DFT results

| Compound | Space group | System | Theory | Remark | Result |
|---|---|---|---|---|---|
| Cd7Se3Te4 | R3m | shear strain of +2.4% between the [1-100] and [0001] directions | DFT-PBEsol | - | energy relative to the unstrained cell 0.715 meV/atom; shear stress 0.303 GPa |
| ordered W0.5Mo0.5S1.5Se0.5 | - | 2D form, in-plane uniaxial ε = +1%, ⊥ shortest lattice translation | PET-OMat-S (machine-learned potential) | - | energy relative to the unstrained cell 1.041 meV/atom; uniaxial stress, positive in tension 1.116 N/m |
| In3Al2N2As3 | R3m | biaxially strained by -1.2% in the (0001) plane | SevenNet-0 (machine-learned potential) | - | energy relative to the unstrained cell 2.222 meV/atom; mean in-plane stress, positive in tension -1.382 GPa |
| Ga6NP5 | P3m1 | biaxially strained by -0.5% in the (0001) plane | PET-OMat-S (machine-learned potential) | - | energy relative to the unstrained cell 0.558 meV/atom; mean in-plane stress, positive in tension -0.931 GPa |
| VZnGa2 | I-4m2 | +1.2% uniaxial deformation along [001] | PET-MAD-S 1.6 (machine-learned potential) | - | energy relative to the unstrained cell 1.349 meV/atom; uniaxial stress, positive in tension 2.430 GPa |
| TaZn7 | Fm-3m | +3% uniaxial deformation along [111] | DFT-PBEsol | doubtful | energy relative to the unstrained cell 5.055 meV/atom |
| ordered Si0.5Ge0.25Sn0.25 | Pmm2 | biaxially strained by +3% in the (001) plane | PET-OMAD-S (machine-learned potential) | - | energy relative to the unstrained cell 12.74 meV/atom; mean in-plane stress, positive in tension 2.756 GPa |
| Cd5HgS3TeSe2 | Cm | biaxially strained by -1.6% in the (001) plane | Stillinger-Weber (force field) | - | energy relative to the unstrained cell 4.566 meV/atom; mean in-plane stress, positive in tension -1.722 GPa |
| ordered In0.4Al0.6P | R3m | +2% (0001) biaxial strain, out-of-plane dimension fixed | PET-MAD-S 1.6 (machine-learned potential) | - | energy relative to the unstrained cell 10.01 meV/atom; mean in-plane stress, positive in tension 3.381 GPa |
| ordered Ga0.25Al0.75As0.25Sb0.75 | P3m1 | biaxially strained by -1% in the (10-10) plane | DFT-PBEsol | - | energy relative to the unstrained cell 1.997 meV/atom; mean in-plane stress, positive in tension -1.142 GPa |
| vacancy-ordered double perovskite cesium tellurium bromide | - | -0.75% uniaxial deformation along [001] | DFT-PBEsol | - | energy relative to the unstrained cell 0.097 meV/atom; uniaxial stress, positive in tension -0.095 GPa |
| α-tetrathiafulvalene (C6H4S4) | P21/c | +1% biaxial strain in the (001) plane | PET-OMAD-S+D3(BJ) (machine-learned potential) | - | energy relative to the unstrained cell 0.214 meV/atom; mean in-plane stress, positive in tension 0.260 GPa |